Calculated properties

W2RhNi (Pmm2, No. 25)
functional: GGA-PBEsol
remark: without LO-TO splitting
highest zone-center phonon frequency: 242 cm-1